According to r2SCAN+rVV10, Al at the Ru(0001)/bilayer graphene coincidence interface (substitution at the most compressed Ru site, coverage one solute per 0.82 nm², 13:16 surface-cell coincidence, twist 13.9°, graphene strained -1%/-1%) (remark: not checked against measurements; an idealized interface, with no sites tried inside the graphene) has a segregation energy ΔE$_{seg}$ from a bulk Ru substitutional site (negative if bound) of -0.36 eV. According to r2SCAN on HSE06 geometries, the Al$_{Hf}$–Lu$_{Hf}$ center in m-hafnium oxide (charge -1, spin 1/2, about C1 symmetry, nucleus: Lu with 7 O at 2.13 to 2.57 Å, part of the defect, 2.57 Å from the atom with the most spin) (remark: this charge is never the stable one) has an atomic spin population (Voronoi partitioning) of 0.011 electrons.